Simulation summary

When the reaction O-H* + MoCp2H2 → O-MoH(C5H5)2* + H2 (MoCp2H2 = bis(cyclopentadienyl)dihydridomolybdenum) at a full inhibitor layer of bis(dimethylamino)dimethylsilane (bound by SiMe2(NMe2)2 + H* → SiC4H12N* + C2H7N; 2.1 per nm²), less one molecule per cell, on OH-terminated amorphous SiO2 (4.1 OH nm⁻²) (cell footprint 1.45 nm², gas pressure set to 10 Pa) is calculated with transition-state theory on rev-vdW-DF2//r2SCAN+rVV10 (remark: not checked against measurements; a spectator ligand has slipped on or left its metal; includes a rearrangement of the surface; one patch of a glass that a learned potential made; the reference layer relaxed to a lower form; the slab has a lower form; with estimated vibrations), the Arrhenius activation energy Ea with the adsorbed state as initial state, T = 250 °C is 2.58 eV, the log10 of the surface reaction rate constant relative to the adsorbed state, k in s⁻¹, T = 250 °C is -12.2, the log10 of the reverse rate constant in s⁻¹ at 250 °C is -9.7 and the log10 of the reaction probability at 250 °C is -23.7.